Calculated properties

Crystal, Theory, Remark, Result
surface reaction Ru(CF3C(O)CC(CF3)O)_ads → Ru_ads + CF3C(O)CC(CF3)O_ads on Ru(0001), harmonic transition-state theory on r2SCAN+rVV10//rev-vdW-DF2, the same calculation in rev-vdW-DF2 missed its lab check on barriers; the saddle has no imaginary mode on a rigid slab, "log10 of the forward rate constant in s⁻¹ (200 °C) 5.7; log10 of the forward rate constant in s⁻¹ (300 °C) 7.0; log10 of the forward rate constant in s⁻¹ (400 °C) 8.0; log10 of the backward rate constant in s⁻¹ (300 °C, per site at unit coverages) 8.0"
splitting of surface-bound Mo((CH3)3CN)Cl2 into surface-bound MoCl2 and (CH3)3CN on molybdenum(110), harmonic transition-state theory on rev-vdW-DF2, this method missed its lab check on barriers; a bond is so stretched that an adsorbate may be little more than its pieces, log10 of the forward rate constant in s⁻¹ (200 °C) 6.8; log10 of the forward rate constant in s⁻¹ (300 °C) 7.8; log10 of the forward rate constant in s⁻¹ (400 °C) 8.5